DFT results

| crystal | space group | case | method | remark | result |
|---|---|---|---|---|---|
| magnesium manganese nitride Mg2MnN2 | #12 | - | HSE | - | theoretical band gap 0.18 eV |
| erbium rhodium boride Er3RhB4 | #187 | - | r²SCAN | - | energy of formation -0.66 eV per atom |
| cesium tin telluride CsSnTe2 | #129 | (113) face | r2SCAN+rVV10 | perhaps lowered by a distortion | surface energy 0.18 J/m² |
| lithium bismuthate | #56 | - | r2SCAN+rVV10 | - | volume 11.6 Å³ per atom |